Simulation summary

cubic CaCu3O4 in Pm-3n, cubic was studied in r2SCAN+U, at 300 K with vibrations, where its vibrationally corrected r²SCAN+U equilibrium volume at 300 K equals 10.85 Å³/atom.